Q: What does HSE06 on r²SCAN geometries give for a Zn atom (neighbours O at 1.90, 1.99 and 1.99 Å; nearest metal Zn at 2.65 Å; 1.78 Å from the defect) at an O vacancy (charge +1; the missing O was bonded to 1 Ga and 3 Zn; nearest metals Zn at 1.8 Å, Zn at 1.9 Å, Zn at 2.6 Å, Ga at 3.0 Å and In at 3.4 Å) in amorphous InGaZnO4 (remark: not checked against measurements; a learned potential made the glass; the isotropic part lacks core polarization; this form is never the stable one in HSE06)?
A: The isotropic ⁶⁷Zn hyperfine coupling is 229 MHz, the principal ⁶⁷Zn hyperfine value (smallest in size) is 218 MHz, the principal ⁶⁷Zn hyperfine value (middle in size) is 222 MHz and the principal ⁶⁷Zn hyperfine value (largest in size) is 248 MHz.